Calculated properties

Cd8SSe4Te3 (P3m1) | rSCAN (remark: doubtful: it includes the strain energy of another functional's geometry) | energy of formation -0.65 eV/atom
AlCoAg (I4mm, No. 107), biaxial ε∥ = +4.5%, (001) plane | MACE-MPA-0 (machine-learned potential) | energy relative to the unstrained cell 16.80 meV/atom | mean in-plane stress, positive in tension 3.987 GPa